r²SCAN+rVV10 run on Ge2SbGaTe5 in P3m1 finished: density of states N(E) averaged over approximately E_F ± 0.2 eV = 0.229 states/eV per atom
optB88-vdW run on ZrSSe in P-3m1 finished: calculated bandgap = 0.30 eV; vs lab value: band gap = 1.46 eV (single crystal, n-type, approximate)